Computed values

At the r2SCAN+D3(BJ) level, Sr₃Bi₂S₆ (R3̄m) shows a volume of 26.7 Å³/atom.
At the DFT-HSE06 level, Sc₂MnTeO₈ (Cmmm) (spins alternating (110) planes) shows a calculated band gap of 2.22 eV.
At the DFT-r2SCAN level, WS3 (P-421m) shows a density of states within about 0.4 eV of the Fermi level of 0.501 states/eV per atom.
At the EV93 level, WF₅ (C2/m) shows a density of states within about 0.4 eV of the Fermi level of 0.824 states/eV per atom.
According to DFT-r2SCAN, Hf₂Nb₃Te₄ (Cm) has a calculated band gap of 0.00 eV.
According to DFT-PBEsol, ScCu2Si2 (I4/mmm) (at 16 GPa) has a reflectance at 589 nm of 52.92 %, a refractive index at 589 nm of 3.274, an extinction coefficient at 589 nm of 3.090, a refractive index at 193 nm of 1.697 and an extinction coefficient at 193 nm of 2.379.
According to HSE06+D3, PbH₃Br (Cmc2₁) (at 7.5 GPa) has a calculated smallest direct gap of 3.844 eV.
According to DFT-r2SCAN, Cs₂H₄AsPO₈ (C2) has a volume of 15.3 Å³/atom.
According to BLYP, t-ZrO₂ has a calculated band gap of 4.11 eV. In the lab, it shows a band gap of 5.8 eV (tetragonal).
At the DFT-HSE06 level, Sr₂SnO₂S₂ (C2/m) shows a calculated smallest direct gap of 3.665 eV.
At the optB88-vdW level, FeIr₂Zn (P4/mmm) (+3% biaxial strain in the (001) plane) shows a density of states within about 0.4 eV of the Fermi level of 0.830 states/eV per atom and a largest spin moment on one atom of 2.575 μB.
At the DFT-PBEsol level, BaCuO2 (Cmmm) shows a shear modulus (Hill average) of 25.70 GPa, a Young's modulus (Hill average) of 71.15 GPa, a Poisson's ratio (Hill average) of 0.385, a longitudinal speed of sound in a polycrystal of 4.593 km/s, a transverse speed of sound in a polycrystal of 1.989 km/s and an elastic Debye temperature of 271.9 K.
According to AM05, In₃S₄ (Fd3̄m) (+2% biaxial strain in the (001) plane) has a calculated band gap of 0.00 eV.
At the DFT-r2SCAN level, Ag₃PtCu₂Al₁₀ (Amm2) shows a density of states within about 0.4 eV of the Fermi level of 0.342 states/eV per atom.
According to DFT-PBEsol, Hf₃Fe₂Cu (P4/mmm) has a density of states within about 0.2 eV of the Fermi level of 0.586 states/eV per atom.
According to DFT (LDA), In₃Al₂P₅ (C2/m) (+1.2% biaxial strain in the (001) plane) has a density of states within about 0.2 eV of the Fermi level of 0.477 states/eV per atom.